Calculated properties

## amorphous indium gallium oxide with an atomic In:Ga ratio of 1:2, H atom (neighbours Ga at 1.67 Å (which has 3 O), Ga at 1.69 Å (3 O); nearest O at 2.50 and 2.61 Å) at an O vacancy holding one H (charge +1; as H on metal; the missing O was bonded to 2 Ga; nearest metals Ga at 1.8 Å, Ga at 2.0 Å, Ga at 2.7 Å, In at 3.3 Å and In at 3.6 Å)
HSE06 on r2SCAN geometries results
remark: such values missed their lab check, which had only other elements; a learned potential made the glass
quadrupolar coupling C_Q(²H): 0.090 MHz
EFG asymmetry parameter η: 0.24

## amorphous Ga-Zn oxide (Ga:Zn = 2:1), O atom (bonded to 2 Ga and 1 Zn at 1.84 to 2.05 Å), defect-free, quenched sample 5
r²SCAN results
remark: such values missed their lab check; a learned potential made the glass
oxygen-17 quadrupolar coupling C_Q: -5.16 MHz
EFG asymmetry parameter η: 0.76

## clean Cu(100), surface Cu atom (bonded to 8 Cu, and to C of the adsorbate; 0.1 Å above the adsorbate-free surface's top heavy atom) beside intact adsorbed hexafluoroacetylacetone (enol), adsorbate coverage of 0.99 per nm²
RPBE ΔSCF on r2SCAN+rVV10 geometries results
remark: its lab check passed, but had no case like this
E_B(Cu 2p3/2) (E_F = 0, calibrated to one experimental line): 932.78 eV
Cu 2p3/2 chemical shift referenced to the substrate's own Cu 2p3/2 line: -0.03 eV

## amorphous gallium zinc oxide with an atomic Ga:Zn ratio of 1:2, O atom (of a hydroxyl; neighbours Ga at 1.84 Å (which has 4 O), Ga at 1.88 Å (4 O); H at 0.996 Å; 1.0 Å from the defect) at interstitial H (charge -1; as a hydroxyl; nearest metals Ga at 2.4 Å, Ga at 2.5 Å, Zn at 2.8 Å, Ga at 2.8 Å and Zn at 3.3 Å)
LAK on r2SCAN geometries results
remark: such values missed their lab check; a learned potential made the glass; it may ionize in a larger cell; metals trap two of the electrons, and in HSE06 such forms are almost never as stable as charge +1; includes a lasting rearrangement of the glass
oxygen-17 quadrupolar coupling C_Q: 6.67 MHz
EFG asymmetry parameter η: 0.62